First-principles data

Compound	Symmetry	Case	Theory	Surface energy [J/m^2]
CaHf₃N₄	P6₃/mmc	(0001) facet	DFT-PBEsol	1.70